Task: estimate the DFT (PBEsol) result for a (010) slab of ordered In₀.₅Ga₀.₅N [Pmc2₁, orthorhombic] (11.7-Å-thick slab).
Answer: CBM depth below vacuum 4.63 eV